Simulation summary

- LaPd2Ga (R-3m, no. 166): DFT-LDA formation enthalpy -0.8 eV per atom